DFT results

Calculations on the monoclinic lithium zirconate(010) surface (9.1 Å film) with MACE-MPA-0+D3(BJ) (machine-learned potential) yield a specific surface energy of 2.52 J m⁻². With DFT-PBE, we obtain for the cesium gallium telluride CsGaTe2 [No. 15] a Te–neighbour distance averaged over the 2 closest atoms of 2.666 Å. Calculations on rubidium cadmium bromide [No. 221] with AM05 (remark: doubtful) yield a hole conductivity effective mass (directional harmonic mean) of 1.202 m0. Experiment gives CuInS2 (I-42d) an ionisation energy of 5.05 eV. Calculations on the copper indium sulfide(11-20) surface [No. 194] (9.8 Å film) with DFT-r2SCAN yield an ionization energy of 5.63 eV. As measured, C (Fd-3m) has a smallest direct gap of 7.12 eV (diamond, natural diamond, onset of direct absorption, optical absorption). Calculations on C [Fd-3m] with r2SCAN+D4 yield a theoretical Eg^dir of 5.820 eV. Calculations on the (100) surface plane of strontium scandium silicide SrScSi4 [No. 119] (4.2 Å film) with DFT-r2SCAN yield a work function φ of 3.55 eV. When CdTe (F-43m) is measured, the ionisation energy is 5.8 eV. With DFT-PBE, we obtain for the (10-10) surface of cinnabar CdTe [P3121] (5.2 Å film) an ionization energy of 5.30 eV. Calculations on a (0001) film of Ag2In3 (about 12 Å thick, with Al for the outermost In) with r2SCAN+rVV10 (remark: doubtful) yield a mean density of states in a window of roughly ±0.2 eV centred on EF of 0.411 states/eV per atom. With DFT-PBEsol, we obtain for the (11-20) surface plane of platinum telluride PtTe [No. 166] (7.9 Å film) a mean density of states in a window of roughly ±0.2 eV centred on EF of 0.505 states/eV per atom. With DFT-PBE, we obtain for a nanosheet of ordered SnPtSe2.5S1.5 (remark: doubtful) an ionization energy of 5.45 eV. With DFT-r2SCAN, we obtain for Mg2Zn3CdO6 [Cm] a heat of formation of -1.98 eV atom⁻¹. With DFT-PBEsol, we obtain for the half-Heusler ZrCoBi(110) surface (8.7 Å film) an electron affinity (EA) of 3.86 eV. Calculations on a nanosheet of MoSSe [No. 164] (5 layers) with PET-OMAD-S+D3(BJ) (machine-learned potential) yield a cleavage energy Ecl of 0.91 J m⁻². With DFT-PBEsol, we obtain for the (001) surface of RuRh [C2/m] (8.2 Å film) a work function φ of 5.17 eV. Calculations on ordered Mg0.25Cd0.75O [No. 38] with SevenNet-l3i5 (machine-learned potential) yield a heat of formation of -1.38 eV atom⁻¹. Calculations on the (001) surface of LiAlO2 [P41212] (14.1 Å film) with DFT-HSE06 yield an electron affinity (EA) of 1.98 eV.